Simulation summary

We ran DFT (PBEsol) on anatase (titanium dioxide) ((001) plane strained biaxially by -1.6%) and found that its energy relative to the unstrained cell is 5.111 meV/atom and its mean in-plane stress, positive in tension is -4.337 GPa. We ran HSE06+D3(BJ) on α-O (space group C2/m) (at 3 GPa) and found that its largest spin moment on one atom is 0.830 μB. We ran DFT (PBEsol) on monoclinic AgHgInS$_3$ (space group Cm, No. 8) and found that its shear modulus (Hill average) is 15.65 GPa, its Young's modulus (Hill average) is 43.29 GPa, its Poisson's ratio (Hill average) is 0.383, its longitudinal speed of sound in a polycrystal is 3.737 km/s, its transverse speed of sound in a polycrystal is 1.630 km/s and its elastic Debye temperature is 188.9 K. We ran r2SCAN meta-GGA on Nb3Mo (space group P4/mmm) and found that its volume is 17.3 Å³/atom. We ran r2SCAN-L on tetragonal Ge$_3$Si (space group P$\bar{4}$m2, No. 115) (-1.5% [001] uniaxial strain) and found that its volume is 22.1 Å³/atom. When orthorhombic CaCrOSe (space group Pmn2$_1$, No. 31) (fixed CaCrOS cell) is calculated with DFT (PBEsol), the mean distance to the nearest neighbour is 2.063 Å and the mean distance from the Se site to its 3 nearest neighbours is 2.379 Å. When orthorhombic NbCoMo$_4$ (space group Cmm2, No. 35) is calculated with HISS, the volume is 14.8 Å³/atom. We ran HSE06 hybrid DFT on rhombohedral potassium niobate (space group R$\bar{3}$, No. 148) and found that its theoretical band gap is 5.50 eV. When cubic HfAuLi$_2$ (space group F$\bar{4}$3m, No. 216) (fixed HfAuZn$_2$ cell) is calculated with vdW-DF3-opt2 (remark: without LO-TO splitting), the highest zone-center phonon is 391 cm-1. We ran DFT (PBEsol) on rhombohedral TlAu$_2$Sb (space group R$\bar{3}$m, No. 166) and found that its elastic Debye temperature is 111.3 K. When Sc2ZnSnO6 (space group R3) is calculated with RPA@r2SCAN, the formation energy is -2.81 eV/atom. When orthorhombic YNi$_3$Zn$_2$ (space group Cmmm, No. 65) is calculated with LAK (remark: doubtful: it includes the strain energy of another functional's geometry), the formation energy is -0.29 eV/atom.